## beta-Si3N4 [P63/m], Pt on Si's site, net spin 1 μB at charge -3 and 0 μB at charge -4
hybrid DFT (HSE06) results
remark: an unsure charge correction; such barriers missed their lab check, and real ones can be far lower
Eb,n (classical, CC diagram, q = -3 before capture): 0.03 eV
ΔEb for e⁻ capture (Marcus), initial charge state -3: 0.02 eV
Marcus hole-capture barrier, q = -4: 2.28 eV

## monoclinic HfO2, Lu_Hf, net spin 1 μB at charge 0 and 0 μB at charge -1
hybrid DFT (HSE06) results
remark: the same atoms are lower as another defect; the host also self-traps holes; from an extrapolated curve; such barriers missed their lab check, and real ones can be far lower
classical hole capture barrier at charge -1 from the configuration coordinate diagram: 0.06 eV
Marcus hole-capture barrier, q = -1: 0.08 eV

## wurtzite GaN [P63mc], Cu on Ga's site, net spin 2 μB at charge 0 and 1 μB at charge -1
DD-r2SCAN results
remark: from an extrapolated curve; such barriers missed their lab check, and real ones can be far lower
Eb,n (classical, CC diagram, q = 0 before capture): 2.02 eV
classical hole capture barrier at charge -1 from the configuration coordinate diagram: 0.44 eV

## alpha-Al2O3 [R-3c], Rh on Al's site, net spin 1 μB at charge -1 and 2 μB at charge -2
DD-r2SCAN results
remark: such barriers missed their lab check, and real ones can be far lower
Eb,n (classical, CC diagram, q = -1 before capture): 0.29 eV
ΔEb for e⁻ capture (Marcus), initial charge state -1: 0.30 eV

## InGaZnO4 [P2/m, #10], V_O, with its cations ordered, on the O site with 3 In + 1 Zn neighbours at a mean 2.12 Å, net spin 0 μB at charge +2 and 1 μB at charge +1, in a metastable form at charge +2
hybrid DFT (HSE06) results
remark: one charge is never the lowest (negative U); from an extrapolated curve; such barriers missed their lab check, and real ones can be far lower
Eb,n (classical, CC diagram, q = +2 before capture): 0.07 eV
ΔEb for e⁻ capture (Marcus), initial charge state +2: 0.07 eV
Marcus hole-capture barrier, q = +1: 0.74 eV

## c-Si, Al_Si-Au_Si complex, net spin 1 μB at charge +1 and 2 μB at charge 0
DD-r2SCAN results
remark: the spin is unsure; from an extrapolated curve; such barriers missed their lab check, and real ones can be far lower
classical hole capture barrier at charge 0 from the configuration coordinate diagram: 0.08 eV

## low quartz (SiO2), Ir_i, net spin 0 μB at charge -1 and 1 μB at charge -2, in a metastable form at charge -2
hybrid DFT (HSE06) results
remark: one vibration describes it poorly; such barriers missed their lab check, and real ones can be far lower
Eb,n (classical, CC diagram, q = -1 before capture): 0.81 eV

## 4H-SiC, V_Si, on the quasi-cubic site of Si, net spin 2 μB at charge -2 and 1 μB at charge -3
HISS results
remark: from an extrapolated curve; such barriers missed their lab check, and real ones can be far lower
Eb,n (classical, CC diagram, q = -2 before capture): 0.02 eV